Simulation summary

With DFT (PBEsol), we obtain for tetragonal Fe2PtPdGe2 in P4mm, No. 99 a calculated band gap of 0.0 eV.
With r2SCAN meta-GGA, we obtain for orthorhombic Nb2Al3Pt3 in Pmmm, No. 47 ((1+1) SL) an energy of formation of -0.6 eV per atom.
With MACE-MPA-0 (machine-learned potential), we obtain for orthorhombic Hf3Al in Pmmn, No. 59 an elastic Debye temperature of 248.3 K.
Calculations on Mo3Mg in Pm-3n with DFT (PBEsol) yield a density of states within about 0.4 eV of the Fermi level of 0.818 states/eV per atom.
Calculations on tetragonal BaSrCu6Si2 in P-4m2, No. 115 ((1+1) SL) with r2SCAN meta-GGA yield a density of 5.995 g/cm³, a mean distance to the nearest neighbour of 2.559 Å, a lattice constant a of 6.138 Å, a lattice constant c of 4.870 Å, a mean distance from Ba to its 16 nearest neighbours of 3.387 Å and a mean distance from Sr to its 16 nearest neighbours of 3.194 Å.
With DFT (PBEsol), we obtain for monoclinic Ni2PdPtSi2 in P21/m, No. 11 ((2+2) SL) an energy of formation of -0.7 eV per atom.
Calculations on TaMnO2F4 in P4/mmm (1 + 1 superlattice) with SCAN+rVV10 yield a net moment of 0.5 μB per atom.
With r2SCAN meta-GGA, we obtain for Ti4CdAu in Pmmn (2 + 2 superlattice) a mean distance from Cd to its 12 nearest neighbours of 2.955 Å.